Calculated properties

- WReS₃Te (space group P3m1, No. 156), constrained to the VReS₃Te lattice: vdW-DF-C09 density of states within about 0.2 eV of the Fermi energy 0.459 states/eV per atom, largest atomic spin magnetic moment 0.000 μ_B
- PbCdSSe (space group R3m, No. 160), +2% [0001] uniaxial strain, lateral dimensions fixed: DFT (PBEsol) strain energy 2.761 meV atom⁻¹, uniaxial stress σ (positive in tension) 1.821 GPa
- tellurium (Te) (space group C2/m, No. 12): DFT (PBEsol) average electron speed at the Fermi level 7.613 10⁵ m/s, structural energy difference relative to the P3221 form 21.21 meV atom⁻¹
- Ga3AlP3As (space group Cm), +3% biaxial strain in the (001) plane: PBE+D3 orientationally averaged effective hole mass (harmonic average) 0.180 m0, strain energy 16.73 meV atom⁻¹, mean in-plane stress (negative in compression) 4.065 GPa